DFT results

film of Al(110) [Fm3̄m] on ScPd₃(110) [Pm3̄m], coincidence cell 3 by r2SCAN+rVV10 => work of separation 4.86 J/m², shortest distance across 2.50 Å, contact potential -0.335 eV
film of InSe(0001) [R3m] on NaYS₂(0001) [R3̄m] by r2SCAN+rVV10 => work of separation 0.293 J/m², shortest distance across 3.15 Å, interface dipole 0.771 eV
film of Ba₄Sb₂O(101) [I4/mmm] on Mg₂V₂O₇(010) [P1̄] by r2SCAN+rVV10 => work of separation 0.884 J/m², shortest distance across 2.54 Å, interface dipole -2.38 eV
TiAl(101) on ZrO2(100) (polar orthorhombic hafnia structure) by r2SCAN+rVV10 (remark: this method failed a lab check: a work of adhesion's change between two substrates) => work of separation 2.15 J/m², work of adhesion (at most twice the metal's surface energy) 2.15 J/m², contact angle 87.2 degrees